NaMgF3 (Cmcm)
functional: DFT (r2SCAN)
net magnetic moment: 0.00 μB per atom